{"formula": "Ga2PAs", "sg": "P3m1", "case": "in the In2PAs lattice", "xc": "GGA-PBEsol", "softest optical mode frequency at q = 0 (negative if unstable) [1/cm]": 55.11}
{"formula": "Y2Ba2O5", "sg": "P4/mmm", "xc": "SevenNet-0 (machine-learned potential)", "softest optical mode frequency at q = 0 (negative if unstable) [1/cm]": -54.98}
{"formula": "CuRuF6", "sg": "P-31c", "xc": "GGA-PBEsol", "softest optical mode frequency at q = 0 (negative if unstable) [1/cm]": 63.27}
{"formula": "Al2Ga2N3Sb", "sg": "R3m", "xc": "GGA-PBEsol", "softest optical mode frequency at q = 0 (negative if unstable) [1/cm]": 33.41}
{"formula": "C22H18N2O2S4", "sg": "P21/c", "case": "at 2 GPa", "xc": "HSE06+D3(BJ)", "remark": "doubtful: the cell isn't fully relaxed", "softest optical mode frequency at q = 0 (negative if unstable) [1/cm]": 29.03}
{"formula": "SnY4AsS2", "sg": "P2/m", "xc": "PET-OMAD-S (machine-learned potential)", "softest optical mode frequency at q = 0 (negative if unstable) [1/cm]": 76.01}
{"formula": "BaScGeF", "sg": "P4/nmm", "xc": "PET-MAD-S 1.6 (machine-learned potential)", "softest optical mode frequency at q = 0 (negative if unstable) [1/cm]": 50.90}
{"formula": "Sn4Cu3Au", "sg": "C2/m", "xc": "PET-MAD-S 1.6 (machine-learned potential)", "softest optical mode frequency at q = 0 (negative if unstable) [1/cm]": 48.01}